We ran DD-RSH-CAM on Cu incorporated on the Si sublattice (Cu_Si) in zircon-type ZrSiO₄ and found that its distance from the Cu atom to its nearest neighbour, O (charge +1) is 1.76 Å, its displacement of the Cu atom from the lattice site (charge +1) is 0.50 Å, its distance from the Cu atom to its nearest neighbour, O (charge 0) is 1.77 Å, its displacement of the Cu atom from the lattice site (charge 0) is 0.58 Å, its distance from the Cu atom to its nearest neighbour, O (charge -1) is 1.78 Å and its displacement of the Cu atom from the lattice site (charge -1) is 0.03 Å. When Cu in an interstitial position (Cuᵢ) in alpha-molybdic anhydride in Pnma, #62 is calculated with r²SCAN+rVV10, the distance from the Cu atom to its nearest neighbour, O (charge +3) is 1.81 Å, the distance from the Cu atom to its nearest neighbour, O (charge +2) is 1.89 Å, the distance from the Cu atom to its nearest neighbour, O (charge +1) is 1.90 Å and the distance from the Cu atom to its nearest neighbour, O (charge 0) is 1.84 Å. We ran hybrid DFT (HSE06) on Cu on Zr's site in HfZrO4 in Cmmm and found that its distance from the Cu atom to its nearest neighbour, O (charge +3) is 1.84 Å, its displacement of the Cu atom from the lattice site (charge +3) is 0.38 Å, its distance from the Cu atom to its nearest neighbour, O (charge +2) is 1.86 Å, its displacement of the Cu atom from the lattice site (charge +2) is 0.37 Å, its distance from the Cu atom to its nearest neighbour, O (charge 0) is 1.95 Å and its displacement of the Cu atom from the lattice site (charge 0) is 0.11 Å.